r2SCAN gives Sc2Y (P6/mmm) a ρ0λ within the basal plane of 13.10 10⁻¹⁶ Ω m² and a (ρλ)_c of 9.420 10⁻¹⁶ Ω m². PBEsol predicts that TiZrC (P3m1) has a ρ0λ within the basal plane of 13.46 10⁻¹⁶ Ω m² and a (ρλ)_c of 31.26 10⁻¹⁶ Ω m². PBEsol predicts that La2Al2S (R-3m) has a ρ0λ within the basal plane of 31.89 10⁻¹⁶ Ω m², a (ρλ)_c of 33.77 10⁻¹⁶ Ω m², a Voigt-Reuss-Hill Poisson ratio ν_VRH of 0.227, a longitudinal wave velocity of the polycrystalline aggregate of 5.280 km/s, a speed of sound (shear waves, polycrystal) of 3.137 km/s and a θD from elastic constants of 355.4 K. PBEsol predicts that TaRu2 (P-6m2) has a ρ0λ within the basal plane of 6.230 10⁻¹⁶ Ω m², a (ρλ)_c of 17.16 10⁻¹⁶ Ω m², a Voigt-Reuss-Hill Poisson ratio ν_VRH of 0.389, a longitudinal wave velocity of the polycrystalline aggregate of 5.059 km/s, a speed of sound (shear waves, polycrystal) of 2.159 km/s and a θD from elastic constants of 296.2 K. r2SCAN gives ZrTiN2 (R-3m) a ρ0λ within the basal plane of 7.180 10⁻¹⁶ Ω m² and a (ρλ)_c of 6.739 10⁻¹⁶ Ω m². PBEsol predicts that Zr3PdZn2 (P4mm) has a ρ0λ within the basal plane of 14.32 10⁻¹⁶ Ω m², a (ρλ)_c of 34.96 10⁻¹⁶ Ω m², a Voigt-Reuss-Hill Poisson ratio ν_VRH of 0.338, a longitudinal wave velocity of the polycrystalline aggregate of 4.842 km/s, a speed of sound (shear waves, polycrystal) of 2.393 km/s and a θD from elastic constants of 304.7 K. PBEsol gives CaNiSn2Ge (I4mm) a ρ0λ within the basal plane of 21.38 10⁻¹⁶ Ω m², a (ρλ)_c of 20.70 10⁻¹⁶ Ω m², a Voigt-Reuss-Hill Poisson ratio ν_VRH of 0.337, a longitudinal wave velocity of the polycrystalline aggregate of 4.146 km/s, a speed of sound (shear waves, polycrystal) of 2.053 km/s and a θD from elastic constants of 247.3 K. r2SCAN predicts that niobium gallium carbide (R-3m) has a ρ0λ within the basal plane of 11.81 10⁻¹⁶ Ω m², a (ρλ)_c of 12.23 10⁻¹⁶ Ω m² and a structural energy difference relative to the R3m form of 83.88 meV per atom.